DFT results

- 1T-HfSe2 (P-3m1), +3% uniaxial strain along [0001]: MACE-MPA-0+D3(BJ) (machine-learned potential) energy relative to the unstrained structure 1.822 meV atom⁻¹, uniaxial stress σ (positive in tension) 0.697 GPa
- Pt4NiCu5 (C2/m): SevenNet-l3i5 (machine-learned potential) softest optical mode frequency at q = 0 (negative if unstable) 58.58 1/cm
- PdCoCu4 (Pmmm): PBEsol+DMFT largest long-lived d-shell local moment in the paramagnetic state 1.328 μB, largest instantaneous d-electron local moment 1.710 μB, mass enhancement factor 4.010
- MnFe3PtCo (Pmm2), on the lattice of MnFe3PtPd: DFT-PBEsol mean nearest-neighbour distance 2.499 Å, average distance from the Co site to its 12 nearest neighbors 2.567 Å
- CB4Cl6O (R3m): HSE06+D3 conduction-band effective mass 2.53 mₑ
- Li2AgF3 (P-3m1), pressurized to 3 GPa: DFT-r2SCAN (remark: doubtful: two programs disagree under PBEsol) hole effective mass m_h* harmonically averaged over directions 2.834 mₑ
- Ni3As2SnP5 (P21/m): DFT-PBE volume 17 Å^3/atom
- Cu2CoI4 (Fmm2): DFT-PBEsol (remark: doubtful: two programs disagree under PBEsol) median optical transition energy 1.636 eV